| Crystal | System | Functional | Remark | Result |
|---|---|---|---|---|
| bare AlN(10-10) | ordered monolayer of the phosphonic acid C6H7O3P (R-PO(OH)2 → RPO3H* + H*, R = phenyl, H* on a surface anion), 3.24 molecules per nm², 1 per cell | optB88-vdW on rev-vdW-DF2 geometries | not checked against measurements; protons moved, so the layer isn't quite the equation's product | reaction energy per molecule relative to the uncoated surface and gas-phase molecules (negative = favorable) -7.08 eV |
| amorphous oxide with a metal composition of In:Ga:Zn = 3:1:2 | O atom (bonded to 3 In and 1 Ga; 3.23 Å from the defect) at an O vacancy (charge 0; the missing O was bonded to 1 In and 2 Zn; nearest metals Zn at 1.7 Å, Zn at 1.8 Å, In at 1.8 Å, In at 3.2 Å and Ga at 3.5 Å) | HSE06 on r2SCAN geometries | such values missed their lab check; a learned potential made the glass | ¹⁷O quadrupole coupling constant (C_Q) 3.12 MHz |
| interstitial Rh in amorphous GeSe | E$_F$ = E$_{CBM}$ − E$_g$/2 | HSE06 on r2SCAN geometries | not checked against measurements; a learned potential made the glass | charge state with the lowest formation energy 1 e |
| the gas-phase dissociation Co(CO)(NO)(py) → Co(NO)(py) + CO | py: pyridine | ωB97M-V//ωB97X-D3(BJ) | not checked against measurements; the double hybrid and the other functionals disagree; spin-contaminated | bond dissociation energy D_0 1.23 eV |
| amorphous In-Ga-Zn oxide (In:Ga:Zn = 2:1:3) | O atom (bonded to 2 In and 1 Ga; 3.06 Å from the defect) at an O vacancy holding one H (charge -1; as H on metal; the missing O was bonded to 2 In and 2 Zn; nearest metals In at 2.2 Å, In at 2.3 Å, Zn at 2.4 Å, Ga at 2.9 Å and Zn at 3.0 Å) | r²SCAN | such values missed their lab check; a learned potential made the glass; it may ionize in a larger cell; metals trap two of the electrons, and in HSE06 such forms are almost never as stable as charge +1 | ¹⁷O quadrupole coupling constant (C_Q) 4.41 MHz; asymmetry parameter of the nuclear quadrupole interaction 0.36 |
| amorphous oxide with a metal composition of In:Ga:Zn = 1:4:1 | O atom (bonded to 2 Ga and 1 Zn; 3.66 Å from the defect) at an O vacancy holding two H (charge 0; as two H on metals; the missing O was bonded to 3 Ga; nearest metals Ga at 2.1 Å, Ga at 2.3 Å, Ga at 2.9 Å, Zn at 3.0 Å and Ga at 3.2 Å) | HSE06 on r2SCAN geometries | such values missed their lab check; a learned potential made the glass; includes a lasting rearrangement of the glass | ¹⁷O quadrupole coupling constant (C_Q) 5.99 MHz |
| baddeleyite-type hafnium oxide | hydrogen in an interstitial position neighboring hafnium-site strontium, charge state -1 | r²SCAN | such values missed their lab check, which had only other elements; the frozen core may make Hf's shifts 10 to 20% too large | Hf 4f E$_B$(defective) − E$_B$(pristine) in the initial-state picture for an atom 2.8 Å from the defect centre -0.07 eV; Hf 4f E$_B$(defective) − E$_B$(pristine) in the initial-state picture for an atom 3.1 Å from the defect centre 0.00 eV; Hf 4f E$_B$(defective) − E$_B$(pristine) in the initial-state picture for an atom 4.0 Å from the defect centre -0.14 eV |
| single Y adatom on bare Ti-terminated TiN(111) | - | rev-vdW-DF2 | - | shortest distance to an Ti atom at the most stable adsorption site 2.97 Å; height h at the preferred adsorption site, above the top atom of the clean surface 2.40 Å; Bader charge at the most stable site 0.41 e; absolute Hirshfeld spin moment of the adatom at its most stable site 0.05 Bohr magnetons |